First-principles data

| Compound | Space group | Functional | Electron density of states mass [m_e] | Effective density of conduction states at 300 K [per cm³] | Distance to the next conduction band [eV] | Hole mass [m_e] | Hole density of states mass [m_e] | Effective density of valence states at 300 K [per cm³] |
|---|---|---|---|---|---|---|---|---|
| orthorhombic magnesium titanium oxide MgTi2O5 | Cmcm | r2SCAN | 2.9 | 1.3e+20 | 0.30 | 2.1 | 3.5 | 1.7e+20 |